DFT results

HSE06 predicts that La$_2$CuIrAs$_2$O$_2$ (space group #115) (biaxially strained by -3% in the (001) plane) has a density of states N(E) averaged over approximately E$_F$ ± 0.2 eV of 0.305 states/eV per atom.

r2SCAN gives Sc$_2$TaCo (space group #44) (biaxially strained by +2% in the (010) plane) a density of states N(E) averaged over approximately E$_F$ ± 0.2 eV of 0.718 states/eV per atom, an average v$_F$ of 3.084 10⁵ m/s, an E(ε) − E(0) of 10.20 meV per atom and an average in-plane normal stress (+ tensile, − compressive) of 4.358 GPa.

HSE06 predicts that MgHg$_3$Se$_3$Te (space group #25) has a density of states N(E) averaged over approximately E$_F$ ± 0.2 eV of 0.241 states/eV per atom.

HSE06 predicts that K2UBr6 (space group Fm-3m) (remark: doubtful) has a density of states N(E) averaged over approximately E$_F$ ± 0.2 eV of 0.918 states/eV per atom and a spin polarisation near the Fermi level of 100 %.

LDA gives Rb$_2$AgF$_5$ (space group #123) (-1.5% uniaxial strain parallel to [100]) a density of states N(E) averaged over approximately E$_F$ ± 0.2 eV of 0.540 states/eV per atom, an E(ε) − E(0) of 0.398 meV per atom and a uniaxial stress (+ tensile, − compressive) of -0.775 GPa.

PBEsol gives PbHgTe2 (space group P4/mmm) a density of states N(E) averaged over approximately E$_F$ ± 0.2 eV of 0.567 states/eV per atom.

WC gives α-bismuth (+0.75% uniaxial strain parallel to [11$\bar{2}$0]) (remark: doubtful: the k-mesh, or the interpolation on it, may be too coarse) a density of states N(E) averaged over approximately E$_F$ ± 0.2 eV of 0.122 states/eV per atom.

vdW-DF-C09 predicts that Mo3Ru2Ni (space group P-6m2) has a density of states N(E) averaged over approximately E$_F$ ± 0.2 eV of 0.877 states/eV per atom.